First-principles data

Calculations on a surface Ru atom (bonded to 2 H and 9 Ru, and to Si of the adsorbate; level with the adsorbate-free surface's top heavy atom) beside intact adsorbed SiH3 on 1 ML H(fcc)/Ru(0001) (at a coverage of 0.99/nm²) with RPBE ΔSCF on r2SCAN+rVV10 geometries (remark: its lab check passed, but had no case like this; a bond of the surface opens) yield a Ru 3d5/2 core-level binding energy (CLBE, Fermi-level reference, aligned to one measured peak) of 279.71 eV and a Ru 3d5/2 relative binding energy (substrate line set to zero) of -0.28 eV.